Mo2SiC (Imm2)
functional: PET-MAD-S 1.6 (machine-learned potential)
ΔH_f: 0.05 eV atom⁻¹

NaLa2TaO6 (P21/c)
functional: r2SCAN
static dielectric constant: 26.4